Simulation summary

We ran DFT (r2SCAN) on PdSbAs2 (No. 12) and found that its number of electrons in occupied 4s states per As atom is 1.7, its E_F-referenced center of mass of the occupied As 4s partial DOS is -10.99 eV, its number of electrons in occupied 4p states per As atom is 3.3 and its E_F-referenced center of mass of the occupied As 4p partial DOS is -3.72 eV.
When Ba(SCN)Cl·H2O (No. 62) is calculated with r2SCAN+rVV10, the number of electrons in occupied 2p states per N atom is 3.8, the barycentre of the filled part of the N 2p band referenced to the valence band edge E_v is -2.63 eV, the number of electrons in occupied 1s states per H atom is 0.4, the barycentre of the filled part of the H 1s band referenced to the valence band edge E_v is -6.81 eV, the number of electrons in occupied 3p states per S atom is 4.4 and the barycentre of the filled part of the S 3p band referenced to the valence band edge E_v is -1.54 eV.
When C2H4N4 (Cc) is calculated with r2SCAN+rVV10, the number of electrons in occupied 2p states per C atom is 2.8, the barycentre of the filled part of the C 2p band referenced to the valence band edge E_v is -3.66 eV, the number of electrons in occupied 1s states per H atom is 0.6, the barycentre of the filled part of the H 1s band referenced to the valence band edge E_v is -4.24 eV, the number of electrons in occupied 2p states per N atom is 3.3 and the barycentre of the filled part of the N 2p band referenced to the valence band edge E_v is -3.37 eV.
When Sn2Cu2La (No. 139) is calculated with DFT (r2SCAN), the number of electrons in occupied 5d states per La atom is 2.2, the E_F-referenced center of mass of the occupied La 5d partial DOS is -2.25 eV, the number of electrons in occupied 4f states per La atom is 0.2, the E_F-referenced center of mass of the occupied La 4f partial DOS is -1.60 eV, the number of electrons in occupied 3d states per Cu atom is 9.7 and the E_F-referenced center of mass of the occupied Cu 3d partial DOS is -3.30 eV.
When ordered Nb3Ga0.5Al0.5 (No. 200) is calculated with DFT (r2SCAN), the number of electrons in occupied 4d states per Nb atom is 4.3, the E_F-referenced center of mass of the occupied Nb 4d partial DOS is -1.87 eV, the number of electrons in occupied 4s states per Ga atom is 1.0, the E_F-referenced center of mass of the occupied Ga 4s partial DOS is -7.05 eV, the number of electrons in occupied 4p states per Ga atom is 2.3 and the E_F-referenced center of mass of the occupied Ga 4p partial DOS is -2.62 eV.
When Ra3Fe2AmO9 (P-3m1) is calculated with r2SCAN+U, the number of electrons in occupied 2p states per O atom is 5.0 and the barycentre of the filled part of the O 2p band referenced to the valence band edge E_v is -1.96 eV.
We ran DFT (r2SCAN) on Au3PdSr2As4 (No. 115) and found that its number of electrons in occupied 4d states per Pd atom is 9.4, its E_F-referenced center of mass of the occupied Pd 4d partial DOS is -2.82 eV, its number of electrons in occupied 5d states per Au atom is 9.6, its E_F-referenced center of mass of the occupied Au 5d partial DOS is -5.19 eV, its number of electrons in occupied 4s states per As atom is 1.8 and its E_F-referenced center of mass of the occupied As 4s partial DOS is -11.25 eV.
We ran r2SCAN+U+rVV10 on Mn3Cs2Cl8 (No. 12) and found that its number of electrons in occupied 5p states per Cs atom is 6.0, its barycentre of the filled part of the Cs 5p band referenced to the valence band edge E_v is -7.12 eV, its number of electrons in occupied 3d states per Mn atom is 5.2, its barycentre of the filled part of the Mn 3d band referenced to the valence band edge E_v is -2.83 eV, its number of electrons in occupied 3p states per Cl atom is 5.7 and its barycentre of the filled part of the Cl 3p band referenced to the valence band edge E_v is -2.36 eV.
When SnTl3Na3Cl8 (No. 166) is calculated with r2SCAN+rVV10, the number of electrons in occupied 6s states per Tl atom is 1.9, the barycentre of the filled part of the Tl 6s band referenced to the valence band edge E_v is -3.79 eV, the number of electrons in occupied 6p states per Tl atom is 0.8, the number of electrons in occupied 5s states per Sn atom is 1.9, the barycentre of the filled part of the Sn 5s band referenced to the valence band edge E_v is -4.43 eV and the number of electrons in occupied 5p states per Sn atom is 1.3.
We ran r2SCAN+rVV10 on PaTlRb2I8 (No. 2) and found that its number of electrons in occupied 5f states per Pa atom is 1.7, its barycentre of the filled part of the Pa 5f band referenced to the valence band edge E_v is -1.63 eV, its number of electrons in occupied 5p states per I atom is 5.3 and its barycentre of the filled part of the I 5p band referenced to the valence band edge E_v is -1.73 eV.
When Y3Eu (No. 44) is calculated with DFT (r2SCAN), the number of electrons in occupied 5d states per Eu atom is 1.8, the E_F-referenced center of mass of the occupied Eu 5d partial DOS is -1.08 eV, the number of electrons in occupied 4f states per Eu atom is 6.8, the E_F-referenced center of mass of the occupied Eu 4f partial DOS is -0.55 eV, the number of electrons in occupied 4d states per Y atom is 1.9 and the E_F-referenced center of mass of the occupied Y 4d partial DOS is -0.92 eV.
When Y2PtCuGa4 (Amm2) is calculated with DFT (r2SCAN), the number of electrons in occupied 4s states per Ga atom is 1.1, the E_F-referenced center of mass of the occupied Ga 4s partial DOS is -6.93 eV, the number of electrons in occupied 4p states per Ga atom is 2.3 and the E_F-referenced center of mass of the occupied Ga 4p partial DOS is -3.23 eV.
We ran DFT (r2SCAN) on Y2Mg3 (P4/mmm) and found that its number of electrons in occupied 4d states per Y atom is 2.5 and its E_F-referenced center of mass of the occupied Y 4d partial DOS is -1.11 eV.
We ran DFT (r2SCAN) on ThCe2Si6 (No. 191) and found that its number of electrons in occupied 5d states per Ce atom is 2.4, its E_F-referenced center of mass of the occupied Ce 5d partial DOS is -2.78 eV, its number of electrons in occupied 4f states per Ce atom is 1.1, its E_F-referenced center of mass of the occupied Ce 4f partial DOS is -0.44 eV, its number of electrons in occupied 6d states per Th atom is 2.9 and its E_F-referenced center of mass of the occupied Th 6d partial DOS is -2.99 eV.
We ran DFT (r2SCAN) on SrNi5As3 (Cmcm) and found that its number of electrons in occupied 3d states per Ni atom is 8.9, its E_F-referenced center of mass of the occupied Ni 3d partial DOS is -2.12 eV, its number of electrons in occupied 4s states per As atom is 1.7, its E_F-referenced center of mass of the occupied As 4s partial DOS is -12.34 eV, its number of electrons in occupied 4p states per As atom is 4.0 and its E_F-referenced center of mass of the occupied As 4p partial DOS is -4.69 eV.
When C12H12F8I2N2 (No. 14) is calculated with r2SCAN+rVV10, the number of electrons in occupied 5p states per I atom is 4.8, the barycentre of the filled part of the I 5p band referenced to the valence band edge E_v is -0.73 eV, the number of electrons in occupied 2p states per F atom is 5.2 and the barycentre of the filled part of the F 2p band referenced to the valence band edge E_v is -5.94 eV.
When LaAgSe2O8 (No. 2) is calculated with DFT (r2SCAN), the number of electrons in occupied 4d states per Ag atom is 9.9, the barycentre of the filled part of the Ag 4d band referenced to the valence band edge E_v is -0.73 eV, the number of electrons in occupied 5d states per La atom is 1.0, the barycentre of the filled part of the La 5d band referenced to the valence band edge E_v is -4.23 eV, the number of electrons in occupied 4f states per La atom is 0.2 and the barycentre of the filled part of the La 4f band referenced to the valence band edge E_v is -3.06 eV.
When Cu3RhO6 (R3) is calculated with DFT (r2SCAN), the number of electrons in occupied 3d states per Cu atom is 9.0, the barycentre of the filled part of the Cu 3d band referenced to the valence band edge E_v is -3.55 eV, the number of electrons in occupied 4d states per Rh atom is 7.0, the barycentre of the filled part of the Rh 4d band referenced to the valence band edge E_v is -3.10 eV, the number of electrons in occupied 2p states per O atom is 5.0 and the barycentre of the filled part of the O 2p band referenced to the valence band edge E_v is -4.07 eV.
We ran DFT (r2SCAN) on Ni2La3Si2N3 (No. 139) and found that its number of electrons in occupied 3p states per Si atom is 2.5, its E_F-referenced center of mass of the occupied Si 3p partial DOS is -3.89 eV, its number of electrons in occupied 2p states per N atom is 4.0 and its E_F-referenced center of mass of the occupied N 2p partial DOS is -3.04 eV.
When AgTlSeCl6 (No. 149) is calculated with r2SCAN+rVV10, the number of electrons in occupied 6s states per Tl atom is 1.9, the barycentre of the filled part of the Tl 6s band referenced to the valence band edge E_v is -3.43 eV, the number of electrons in occupied 6p states per Tl atom is 0.7, the number of electrons in occupied 4d states per Ag atom is 9.9, the barycentre of the filled part of the Ag 4d band referenced to the valence band edge E_v is -1.69 eV and the number of electrons in occupied 4p states per Se atom is 3.0.
We ran r2SCAN+rVV10 on IrK3Br6 (No. 14) and found that its number of electrons in occupied 3p states per K atom is 6.0, its barycentre of the filled part of the K 3p band referenced to the valence band edge E_v is -12.91 eV, its number of electrons in occupied 5d states per Ir atom is 7.6, its barycentre of the filled part of the Ir 5d band referenced to the valence band edge E_v is -1.98 eV, its number of electrons in occupied 4p states per Br atom is 5.5 and its barycentre of the filled part of the Br 4p band referenced to the valence band edge E_v is -2.35 eV.
We ran r2SCAN+rVV10 on ScSI (No. 59) and found that its number of electrons in occupied 3d states per Sc atom is 1.6, its number of electrons in occupied 3p states per S atom is 4.8, its barycentre of the filled part of the S 3p band referenced to the valence band edge E_v is -2.52 eV, its number of electrons in occupied 5p states per I atom is 5.3 and its barycentre of the filled part of the I 5p band referenced to the valence band edge E_v is -1.60 eV.
We ran r2SCAN+rVV10 on ordered Ca3BiAs0.5P0.5 (No. 14) and found that its number of electrons in occupied 6s states per Bi atom is 1.8, its barycentre of the filled part of the Bi 6s band referenced to the valence band edge E_v is -9.70 eV, its number of electrons in occupied 6p states per Bi atom is 4.9, its barycentre of the filled part of the Bi 6p band referenced to the valence band edge E_v is -1.08 eV, its number of electrons in occupied 4s states per As atom is 1.8 and its barycentre of the filled part of the As 4s band referenced to the valence band edge E_v is -9.56 eV.
We ran DFT (r2SCAN) on ReUB4 (No. 65) and found that its number of electrons in occupied 6d states per U atom is 2.7, its E_F-referenced center of mass of the occupied U 6d partial DOS is -4.65 eV, its number of electrons in occupied 5f states per U atom is 2.8, its E_F-referenced center of mass of the occupied U 5f partial DOS is -1.23 eV, its number of electrons in occupied 5d states per Re atom is 5.6 and its E_F-referenced center of mass of the occupied Re 5d partial DOS is -3.54 eV.